Compound; Space group; System; Functional; Remark; Result
C; Fd-3m; nearest-neighbor N_{C}–As_{C} pair, net charge 0 e; r²SCAN; such values missed their lab check; "mean C 1s BE shift vs. defect-free bulk in the initial-state approximation (2 atoms 3.0 Å from the defect centre, lower-valued of 2 groups at this distance) -0.13 eV; mean C 1s BE shift vs. defect-free bulk in the initial-state approximation (3 atoms 3.0 Å from the defect centre, higher-valued of 2 groups at this distance) -0.01 eV; initial-state ΔBE(C 1s) vs. defect-free crystal (single atom at r = 3.4 Å from defect center) 0.01 eV; initial-state ΔBE(C 1s) vs. defect-free crystal (single atom at r = 3.5 Å from defect center) 0.34 eV; initial-state ΔBE(C 1s) vs. defect-free crystal (single atom at r = 4.2 Å from defect center) -0.35 eV"
4H-SiC; P63mc; Ga on Si's site, 4H polytype, charge -1, on the Si site with 4 C at 1.89 to 1.90 Å; r²SCAN; such values missed their lab check; ΔEB(C 1s) relative to the perfect crystal (initial state, mean of 4 atoms 2.0 Å from the defect centre) -0.87 eV